## a single N adatom on Ir(100)
transition-state theory on RPBE with r²SCAN+rVV10's prefactor results
remark: the same calculation in r2SCAN+rVV10 missed its lab check on barriers; only a scale, as the barrier is under 3 kT
jump rate per path along the easiest diffusion direction at 400 °C: 1.4e+11 s⁻¹

## loss of one CH₃CH(CH₃)O ligand from adsorbed Ti(CH₃CH(CH₃)O)4 to give adsorbed Ti(CH₃CH(CH₃)O)3 and adsorbed CH₃CH(CH₃)O on Si-terminated TiSi₂(111) in the C54 structure, carrying 4.4 I per nm², supercell area of 1.82 nm²
RPBE//rev-vdW-DF2 results
remark: the surface itself rearranges; the layer rearranges into a higher form than its reference, and a lower one may exist; any barrier to entering the layer is left out; only an estimate, as no saddle converged
E_TS − E(gas-phase reactant): 3.44 eV